wurtzite AlN in P63mc, Ga on Al's site next to Mg on Al's site, charge 0, spin 1/2, about Cs symmetry, nucleus: N with 4 Al at 1.89 to 1.90 Å, 2.9 Å from the atom with the most spin, mean of 2 alike / r2SCAN on HSE06 geometries / C_Q(¹⁴N) 0.33 MHz / net spin within the atom's Voronoi cell 0.057 electrons
beta-silicon nitride in #176, complex formed by an aluminum-for-silicon substitution and an aluminum-for-silicon substitution, charge -1, spin 1/2, about Cs symmetry, nucleus: N with 3 Si at 1.74 to 1.75 Å, 2.84 Å from the atom with the most spin, mean of 2 alike / r2SCAN on HSE06 geometries / C_Q(¹⁴N) -1.50 MHz / net spin within the atom's Voronoi cell 0.088 electrons